A surface Al atom (bonded to 3 N, and to N of the adsorbate; level with the adsorbate-free surface's top heavy atom) beside intact adsorbed pyridine on bare, unpassivated (10-10) AlN (surface coverage 1.08 nm⁻²) was studied in PBEsol ΔSCF on r2SCAN+rVV10 geometries (remark: its lab check passed, but had no case like this), where its Al 2p3/2 chemical shift referenced to the substrate's own Al 2p3/2 line equals 0.39 eV.

A surface Al atom (bonded to 6 Ni and 4 Al, and to I of the adsorbate; 0.1 Å above the adsorbate-free surface's top heavy atom; one of 2 alike) beside intact adsorbed TiI4 on bare NiAl(110) (coverage 1.08 per nm²) was studied in PBEsol ΔSCF on r2SCAN+rVV10 geometries (remark: its lab check passed, but had no case like this; at best metastable, as a reacted form is lower), where its Al 2p3/2 chemical shift referenced to the substrate's own Al 2p3/2 line equals 0.29 eV.